Calculated properties

With LDA, we obtain for CSe2 (P42/mnm) a conduction-band effective mass of 0.64 m_0.

With r2SCAN, we obtain for Cd5BeS3Se3 (P3m1) a calculated band-gap energy of 1.23 eV.

Calculations on Bi3Al7As2Sb2 (R3m) with PET-MAD-S 1.6 (machine-learned potential) (remark: without LO-TO splitting) yield a highest-frequency Γ mode without LO–TO splitting of 352 cm^-1.

With Stillinger-Weber (force field), we obtain for HgZn4Se4Te (R3m) a bulk elastic modulus of 67 GPa.

Calculations on Nb5Ir (Cmmm) (at 12 GPa) with MS-B86bl yield a volume of 16.2 Å^3/atom.

With r2SCAN, we obtain for Pt7Ge2Si2 (P3m1) a formation energy of -0.37 eV atom⁻¹.

With HSE06+D3, we obtain for Zr3PtS6Se2 (P3m1) (-1.5% biaxial strain in the (0001) plane) a calculated Eg (direct) of 1.822 eV, a strain energy Es of 5.726 meV atom⁻¹ and a mean in-plane normal stress in the tension-positive convention of -2.637 GPa.

Calculations on ordered Sc0.25Ga0.75N (P-43m) with AM05 yield a volume of 12.1 Å^3/atom.

Calculations on SiC (P-4m2) (-0.5% biaxial strain in the (001) plane) with r2SCAN yield an a of 2.911 Å, a c of 9.916 Å, a ρ_calc of 3.169 g/cm³, an avg. NN distance rNN of 1.796 Å, a d_min(C–first shell) of 1.701 Å and a maximum distance from C to its first-shell neighbors of 1.861 Å. Experimentally, unstrained SiC (phase not stated) has a density of 3211 kg/m³ (whisker).

With vdW-DF3-opt2, we obtain for GaAlAs2 (Pmc21) a calculated Eg (direct) of 0.809 eV.

Calculations on PdCoSrO6 (P-31c) with r2SCAN yield a density of states within about 0.4 eV of the Fermi energy of 0.461 states/eV per atom, a degree of spin polarisation around EF of -85.52 %, a maximum local spin moment of 1.205 Bohr magnetons and a relative energy vs. P312 ordering of -0.438 meV atom⁻¹.

With vdW-DF2, we obtain for C26H16Te2 (P21/c) (remark: doubtful: it includes the strain energy of another functional's geometry) a formation energy of 0.03 eV atom⁻¹.